Simulation summary

## the aqueous oxidation of the Si-Si bond of Si(SiH3)2(OH)-SiH3 (a cluster model of silicon) by HO2⁻, 3 further explicit waters, etchant at 1 mol/L, multistep oxidation
r2SCAN-D4/SMD//B3LYP-D4 results
remark: this method missed its lab check; the change with temperature is unreliable
log10 of the Eyring rate per bond in s⁻¹ (80 °C, 1 mol/L of etchant): 7.2

## ScRh3Si7 (R-3c), r2SCAN structure
r2SCAN results
ballistic conductance per area (across the (0001) plane): 0.0773 ×10¹⁵ S/m²
ballistic conductance per area (across the (10-10) plane): 0.135 ×10¹⁵ S/m²
ballistic conductance per area (across the (11-20) plane): 0.133 ×10¹⁵ S/m²
ballistic conductance per area (across the (10-11) plane): 0.132 ×10¹⁵ S/m²